Formula, Space group, Case, Theory, Remark, Result
Ta2Mo(001) surface, #69, 6.8-Å-thick slab, PET-MAD-S 1.6 (machine-learned potential), -, E_surf 2.66 J/m^2
Ge3Sn3N8, C2, "neutral N vacancy (site 3 of 4), 28-atom cell, from the pure elements", PET-OMat-S+D3(BJ) (machine-learned potential), -, energy of formation 1.72 eV
Ni2GeSi, Pmc21, "(010) surface, 11.2 Å film", GGA-PBEsol, -, density of states N(E) averaged over approximately E_F ± 0.2 eV 0.502 states/eV per atom
Cr3CoS4Br4, #38, "isolated sheet, 2L", rev-vdW-DF2, -, maximum site-projected spin moment 2.814 Bohr magnetons
Ni3Sn2Bi2(001) surface, #12, 5.2-Å-thick slab, GGA-PBEsol, -, density of states N(E) averaged over approximately E_F ± 0.2 eV 0.573 states/eV per atom
Bi2InSbTe6, #6, -, PBE+D3, -, enthalpy of formation -0.24 eV per atom
Sb2SeTe2, R3m, "sheet, 2 layers", PBE+D3(BJ), -, cleavage energy E_cl 0.50 J/m^2
AlGaN2(100) surface, #115, 11.0-Å-thick slab, GGA-PBEsol, -, computed band gap 1.99 eV
Ti2TaPd3SiGe2, #6, -, GGA-PBEsol, -, mean atomic volume 15.1 Å³/atom
HfZrN2, #187, -, optB88-vdW, -, density of states N(E) averaged over approximately E_F ± 0.2 eV 0.266 states/eV per atom
Al2Cu, P-3m1, "Au substituting for Cu, under +2% of biaxial strain in the (0001) plane ({111} on the underlying cubic axes), 1 in 9", GGA-PBE, doubtful: it includes the strain energy of another functional's geometry, substitution energy E_sub -0.48 eV
Bi4Sb2Te9, #12, "isolated sheet, 1-layer", PBEsol+D3(BJ), -, electron affinity (EA) 4.15 eV